Computed values

Crystal; Symmetry; Method; ΔE relative to the R3 configuration [meV per atom]
GaAl3O6; R-3, no. 148; MACE-MPA-0+D3(BJ) (machine-learned potential); 3.477